With HSE06 + spin-orbit coupling, we obtain for electron transport in CsNa2Be6B5O15 (C2, No. 5) a highest power factor over relaxation time (300 K) of 3.2 ×10¹⁰ W/(m K² s), a highest power factor over relaxation time (600 K) of 8.5 ×10¹⁰ W/(m K² s) and a highest power factor over relaxation time (900 K) of 14 ×10¹⁰ W/(m K² s).

Calculations on p-type carriers in C10H18O4Pb (P-1, No. 2) with r2SCAN + spin-orbit coupling yield a highest power factor over relaxation time (300 K) of 7.7 ×10¹⁰ W/(m K² s), a highest power factor over relaxation time (600 K) of 10 ×10¹⁰ W/(m K² s) and a highest power factor over relaxation time (900 K) of 9.7 ×10¹⁰ W/(m K² s).